Computed values

Li2Ca2SbBi [P-6m2] by PBEsol -> E_form -0.88 eV per atom
Zn4SSe2Te [Cm] by HSE06 -> E_form -0.81 eV per atom
LaSi3Ge2 [Imm2] by PBEsol -> E_form -0.27 eV per atom
ordered HfGa0.5Al0.5 [Fm-3m] by LDA -> E_form -0.25 eV per atom
MgZr2N [R-3m] by PET-OMat-S (machine-learned potential) -> E_form -0.92 eV per atom
La3In2 [I4/mmm] by PBEsol -> E_form -0.39 eV per atom
GaAl2Te3 [C2/m] by rVV10 -> E_form -0.37 eV per atom
SrCaBi2F10 [C2] by MS2 (remark: doubtful: it includes the strain energy of another functional's geometry) -> E_form -2.94 eV per atom